Q: What does r2SCAN give for the (1 0 1) face of tungsten molybdenum silicide (WMo4Si3) (I4/mcm) (film thickness 8.7 Å)?
A: The density of electronic states g(E) within roughly 0.2 eV on either side of the Fermi level is 0.757 states/eV per atom.

Q: What does SG4 give for the (0 1 0) face of barium strontium tin antimonide (Ba2SrSn2Sb4) (C2/m) (film thickness 10.7 Å) (remark: doubtful: it includes the strain energy of another functional's geometry)?
A: The surface energy σ is 0.48 J m⁻².

Task: estimate the HSE06 result for iron aluminum germanide (Fe6AlGe) (P-6m2).
Answer: density of electronic states g(E) within roughly 0.4 eV on either side of the Fermi level 0.397 states/eV per atom, spin polarization ratio near the Fermi energy -37.81 % and highest spin moment of any atom 2.927 μB

Q: What does r²SCAN+D3(BJ) give for Ir4Ti4SiGe3 (Pm)?
A: The density of electronic states g(E) within roughly 0.4 eV on either side of the Fermi level is 0.630 states/eV per atom.

Q: What does vdW-DF3-opt1 give for a neutral Sb_Sc center (12-fold site) in scandium tungsten antimonide (Sc6WSb2) (P31m) (relative to the pure elements, supercell of 27 atoms) (remark: doubtful: it includes the strain energy of another functional's geometry)?
A: The formation enthalpy is 0.61 eV.

Task: estimate the PBEsol result for the (1 0 0) face of intermetallic TaRuAu (I4mm) (film thickness 13.2 Å).
Answer: surface energy σ 2.75 J m⁻²

Task: estimate the r2SCAN result for the (1 0 0) face of titanium tungsten oxide (TiWO3) (C2/m) (film thickness 10.4 Å).
Answer: density of electronic states g(E) within roughly 0.2 eV on either side of the Fermi level 0.489 states/eV per atom

Q: What does MACE-MPA-0 (machine-learned potential) give for intermetallic TiMnRhCo (F-43m)?
A: The formation enthalpy is -0.41 eV per atom.

Q: What does HSE03 give for the (11-20) surface of MgCd4Se2Te3 (R3m) (8.9 Å film)?
A: The E_vac − E_CBM is 3.84 eV.

Task: estimate the SG4 result for cesium beryllium oxide (Cs2BeO2) (C2/m).
Answer: electron effective mass 0.40 m₀

Q: What does PBEsol give for a (100)-oriented film of strontium palladium silicide (SrPd2Si2) (~8 Å thick, outermost Pd replaced by Cu)?
A: The density of electronic states g(E) within roughly 0.2 eV on either side of the Fermi level is 0.607 states/eV per atom.

Q: What does PET-MAD-S 1.6 (machine-learned potential) give for intermetallic AuCu5 (Cmmm)?
A: The average volume per atom is 12.6 Å^3/atom.